Compound, Space group, System, Method, Remark, Result
4H-SiC, -, "pair made of a B-on-Si substitution and a vanadium-on-Si substitution, most stable geometry for each charge state", DD-r²SCAN, the pair may not be bound; not checked against measurements, "trap level E_t − E_v (-1/-2) 2.57 eV; dε(-1/-2)/dP, referenced to the VBM 17 meV/GPa; d[E_C − ε(-1/-2)]/dP -14 meV/GPa"
ferroelectric LiTaO3, R3c, Fe on Ta's site, HSE06, less sure for a partly filled d or f shell; the carriers may be the host's own; a charge may not be stable; the host's gap is unsure; this method missed its lab check, trap level E_t − E_v (+4/+3) 0.66 eV; trap depth E_c − E_t (+4/+3) 4.77 eV; trap level E_t − E_v (+3/0) 1.26 eV; trap depth E_c − E_t (+3/0) 4.16 eV
cubic Sc₂O₃, -, "Re_Sc center, 8a site, CN = 6 (O), d_avg = 2.12 Å", DD-RSH-CAM, "spin-orbit coupling matters here, and is left out; less sure for a partly filled d or f shell; the host's gap may be too wide", trap level E_t − E_v (+4/+3) 1.62 eV; trap depth E_c − E_t (+4/+3) 5.66 eV; trap level E_t − E_v (+3/+2) 2.19 eV; trap depth E_c − E_t (+3/+2) 5.09 eV; trap level E_t − E_v (+2/+1) 2.77 eV; trap depth E_c − E_t (+2/+1) 4.51 eV
monoclinic HfO2, P21/c, "Ca on Hf's site next to interstitial Cu, in its lowest form at each charge", r2SCAN, not checked against measurements, "trap level E_t − E_v (+1/0) 0.77 eV; dε(+1/0)/dP, referenced to the VBM 2 meV/GPa; d[E_C − ε(+1/0)]/dP 4 meV/GPa"